Calculated properties

[PBEsol+SOC] Nb1 Ta1 Zr1 [P3m1, No. 156] (remark: doubtful: it includes the strain energy of another functional's geometry): formation energy from the elements = 0.07 eV/atom
[HSE06 hybrid DFT] Mg2LaCu [F-43m] (remark: doubtful: it includes the strain energy of another functional's geometry): formation energy from the elements = -0.14 eV/atom